Simulation summary

Calculations on Ti2AlN (P63/mmc) (MAX-phase structure, in tension along [10-10], other stresses relaxed) with r²SCAN yield a shortest Ti–N bond length at peak stress among bonds present in the unstrained crystal of 2.02 Å, a largest separation of initially neighbouring titanium and nitrogen atoms at the highest stress reached of 2.49 Å, a min. Al-Al distance at max. stress (neighbors defined at zero strain) of 2.91 Å, a max. Al-Al interatomic distance at max. stress (zero-strain neighbor list) of 3.48 Å, a shortest Ti–Al bond length at peak stress among bonds present in the unstrained crystal of 2.87 Å and a largest separation of initially neighbouring titanium and aluminum atoms at the highest stress reached of 2.88 Å.